Formula; Symmetry; Case; Theory; Density of states within about 0.4 eV of the Fermi level [states/eV per atom]
Ti₂CN; R3̄m, rhombohedral; neutral V_C, 28-atom cell; PBEsol; 0.321